DFT results

According to optB88-vdW//rev-vdW-DF2, the reaction Ir(hfac)(CO)2(g) + 9/2 CH3CH2OH(g) → Ir(s) + 9/2 CH3CHO(g) + 3/2 C2H2(g) + 4 CO(g) + 1/2 H2(g) + 6 HF(g) (hfac: hexafluoroacetylacetonate) (remark: this method missed its lab check, putting depositions too far uphill) has an E_elec(products) − E_elec(reactants) of 7.34 eV, a Gibbs free energy of reaction at 200 °C and 1 bar partial pressure of each gas of -1.94 eV, a Gibbs free energy of reaction at 300 °C and 1 bar partial pressure of each gas of -3.63 eV and a Gibbs free energy of reaction at 400 °C and 1 bar partial pressure of each gas of -5.33 eV.

According to optB88-vdW//rev-vdW-DF2, the reaction Ni(dmap)2(g) + Al(CH3CH(CH2)CH3)3(g) → NiAl(s) + 2 CH3N(CH3)CH2C(CH3)O(g) + 3 CH3C(CH2)CH3(g) + 5/2 H2(g) (dmap: 1-dimethylamino-2-propoxide) (remark: this method missed its lab check, putting depositions too far uphill) has an E_elec(products) − E_elec(reactants) of 2.04 eV, a Gibbs free energy of reaction at 200 °C and 1 bar partial pressure of each gas of -3.07 eV, a Gibbs free energy of reaction at 300 °C and 1 bar partial pressure of each gas of -3.97 eV and a Gibbs free energy of reaction at 400 °C and 1 bar partial pressure of each gas of -4.88 eV.